{"compound": "Zr₃N", "space_group": "Cmme, No. 67", "system": "(010) surface plane, terminated by 2 Zr over Zr₂N", "method": "DFT-r2SCAN", "work function [eV]": 3.63}
{"compound": "Ge₄Se₉", "space_group": "Pca2₁, No. 29", "method": "r²SCAN+rVV10", "shortest contact between layers [Å]": 3.38}
{"compound": "CuPt-ordered InAs₀.₅P₀.₅", "system": "P monovacancy (VP)", "method": "r²SCAN+rVV10 with HSE06 band edges", "transition level above valence band (+1/0) [eV]": 0.54, "transition level below conduction band (+1/0) [eV]": 0.29, "transition level above valence band (0/-1) [eV]": 0.63, "transition level below conduction band (0/-1) [eV]": 0.20}
{"compound": "Co₇NiSi₁₆", "space_group": "Fm-3m, No. 225", "system": "neutral Co monovacancy (VCo), Wyckoff 4a, (x, y, z) = (0, 0, 0), Co-rich chemical potentials", "method": "DFT-r2SCAN", "unrelaxed formation energy [eV]": 2.23, "change of net moment [μB]": 0.0}